Computed values

We ran rVV10 on alpha-CF4 [C2/c] (at 1 GPa) and found that its minimum optical phonon frequency ω_min at the Γ point (imaginary modes negative) is 51.64 cm⁻¹.